Calculated properties

At the r²SCAN level, an Au$_3$Zn/Si(110) Schottky contact shows an interface energy per unit area of 0.60 J m-2.